Simulation summary

Within the study of a defect (r²SCAN+rVV10, along one configuration coordinate), Sb<sub>S</sub> in cubic ordered Hg<sub>0.25</sub>Cd<sub>0.75</sub>S (space group P-43m) is found to have a FWHM of the defect emission band at room temperature of 0.32 eV and a defect Huang-Rhys factor S of 15.5.
monoclinic intermetallic Ag<sub>5</sub>Al (space group C2/m) was studied in r2SCAN, where its density ρ equals 9.28 g/cm^3, its energy relative to competing phases equals 27 meV per atom, its E<sub>coh</sub> equals 3.02 eV per atom and its DOS at E<sub>F</sub> equals 0.28 per eV per atom.
The (210) surface of tetragonal Mo5Si3 (space group I4/mcm) was studied in PBEsol, where its work function Φ equals 4.6 eV.
A (10-13)-oriented surface of hexagonal zirconium titanium nitride (Zr<sub>2</sub>TiN) (space group P6<sub>3</sub>/mmc) was studied in r2SCAN, where its work function Φ equals 3.9 eV.
Within r²SCAN+rVV10, monoclinic bismuth indium sulfide (Bi<sub>3</sub>InS<sub>6</sub>) (space group P2<sub>1</sub>/m) is found to have a calculated minimum direct band gap of 1.46 eV.
The (110) surface of Li2B (space group Cmcm) was studied in r2SCAN, where its surface formation energy equals 0.6 J/m^2.
Within r2SCAN, HfRuB2 (space group Pnma) is found to have a density ρ of 11.13 g/cm^3, an energy relative to competing phases of 45 meV per atom, an E<sub>coh</sub> of 7.04 eV per atom and a DOS at E<sub>F</sub> of 0.18 per eV per atom.
Within r2SCAN, tetragonal intermetallic FeCo<sub>6</sub>Al<sub>5</sub> (space group P4/mmm) is found to have a mean atomic volume of 11 Å3/atom.
Within PBEsol, hexagonal intermetallic Pr<sub>2</sub>Ir<sub>3</sub>Al (space group P6<sub>3</sub>/mmc) is found to have a bulk modulus of 165 GPa.
Within r2SCAN, the (011) surface of MnP-type NiSi (space group Pnma) (remark: on (011), next to Si) is found to have a r2SCAN dissociative adsorption energy of H<sub>2</sub>O (adjacent fragments) of -2.10 eV.
orthorhombic strontium lead oxide (Sr<sub>2</sub>PbO<sub>4</sub>) (space group Pbam) was studied in r²SCAN+rVV10, where its bulk modulus equals 108 GPa.
hexagonal chromium gallium carbide (Cr<sub>3</sub>GaC<sub>2</sub>) (space group P6<sub>3</sub>/mmc) was studied in PBEsol, where its net magnetization equals 0.2 μB/atom.
Within r²SCAN+rVV10, hexagonal intermetallic Lu<sub>5</sub>NiPb<sub>3</sub> (space group P6<sub>3</sub>/mcm) is found to have a bulk modulus of 71 GPa.
orthorhombic ordered Sn<sub>0.9375</sub>Ge<sub>0.0625</sub>O<sub>2</sub> (space group Fmmm) was studied in B3LYP, where its mean atomic volume equals 12 Å3/atom.
Within r²SCAN+U, orthorhombic barium neptunium oxide (BaNpO<sub>4</sub>) (space group Pbcm) is found to have an O<sub>2</sub> release energy of 3.86 eV per molecule and a mass of O<sub>2</sub> liberated in step 1 per unit mass of starting material of 1.8 %.
Within QSGW with the vertex, Hf3GeO8 (space group I-42m) is found to have a vertex-corrected QSGW band gap of 7.93 eV and a minimum direct band gap from QSGW with vertex corrections of 8.10 eV.
monoclinic magnesium palladium silicide (Mg<sub>2</sub>Pd<sub>2</sub>Si) (space group C2/c) was studied in r2SCAN, where its mean atomic volume equals 17 Å3/atom.
tetragonal ordered Mg<sub>0.0625</sub>Hg<sub>0.9375</sub>BeTe<sub>2</sub> (space group I-4) was studied in HSEsol, where its calculated band-gap energy (incl. SOC) equals 1.65 eV, its density ρ equals 6.95 g/cm^3 and its energy relative to competing phases equals 17 meV per atom.
In2SnTe (space group Cmcm) was studied in HSE06, where its calculated electronic band gap equals 0.0 eV.
Within r2SCAN, rhombohedral yttrium sulfide (Y<sub>2</sub>S) (space group R-3m) is found to have a maximum atomic magnetic moment μ<sub>max</sub> of 0.10 μB, a magnetization of 0.00 T, an abs((N_↑ − N_↓)/(N_↑ + N_↓)) at E<sub>F</sub> of 0.00 % and an energy of the lowest non-ferromagnetic order relative to the ferromagnetic state of -11 meV per magnetic atom.
Within r2SCAN, a (1 0 1)-oriented surface of orthorhombic AgAlSTe (space group I2<sub>1</sub>2<sub>1</sub>2<sub>1</sub>) is found to have a surface formation energy of 0.3 J/m^2.
A (0 1 0)-oriented surface of orthorhombic intermetallic Mn<sub>2</sub>Ir (space group Cmcm) was studied in r2SCAN, where its work function Φ equals 4.4 eV.
Ti<sub>Bi</sub> in rhombohedral ordered Bi<sub>2</sub>Te<sub>1.5</sub>Se<sub>1.5</sub> (space group R3m) was studied in the study of a defect in HSE06 (with r²SCAN+rVV10's lattice and size correction), where its donor ionisation energy E<sub>C</sub> − E<sub>D</sub> calculated with HSE06 equals 0.35 eV and its deepest defect transition level measured from the nearer of the VBM and CBM (HSE06) equals 0.30 eV.
monoclinic silver niobium oxide (AgNbO<sub>3</sub>) (space group C2/m) was studied in HSE06, where its calculated electronic band gap equals 3.1 eV. Experiment gives AgNbO3 (phase not stated) a band gap of 2.86 eV.
Within r²SCAN+rVV10, La4CoIn (space group C2/m) is found to have a net magnetization of 0.0 μB/atom.
Within G0W0 with the Bethe-Salpeter equation (from r²SCAN), orthorhombic AlO<sub>5</sub>SiY (space group Pbam) is found to have a calculated optical gap E<sub>opt</sub> from G_0W_0 plus the Bethe-Salpeter equation of 6.98 eV, a lowest direct excitonic transition energy from G₀W₀ and the Bethe–Salpeter equation of 7.00 eV and a calculated electron–hole binding energy counted in the optical gap E<sub>opt</sub> of 0.57 eV.
Within vdW-DF-cx, 1T-Se<sub>2</sub>Ta (space group P-3m1) is found to have a heat of formation of -0.8 eV per atom.
Within r2SCAN, a (1 7 0)-oriented surface of orthorhombic hafnium niobium boride (HfNbB<sub>3</sub>) (space group Cmcm) is found to have a surface formation energy of 3.2 J/m^2.
μ-Fe<sub>6</sub>Nb<sub>7</sub> was studied in r²SCAN+rVV10, where its shear modulus equals 81 GPa and its Young modulus equals 211 GPa.
A (1 1 3)-oriented surface of tetragonal intermetallic ScPd<sub>2</sub>In<sub>4</sub> (space group P4/mmm) was studied in r2SCAN, where its work function Φ equals 4.1 eV.
monoclinic magnesium zinc telluride (Mg<sub>2</sub>ZnTe<sub>3</sub>) (space group Cc) was studied in r²SCAN+rVV10, where its mean atomic volume equals 32 Å3/atom.
A neutral Nb vacancy in SrNb2O4 (space group Pbcm) was studied in r2SCAN, where its vacancy-induced Δμ<sub>tot</sub> equals 1 μB.